PBE+D3(BJ) run on B2 CsI, neutral Cs self-interstitial, simulation box of 32 atoms (remark: doubtful: the moment doesn't fit the electron count, so bands are partly filled on this k-mesh) finished: computed widest DOS gap near the Fermi level E_F = 3.553 eV, computed energy separation between the highest filled and lowest empty states = 0.000 eV; vs experiment: undoped CsI (Pm-3m): band gap = 6.4 eV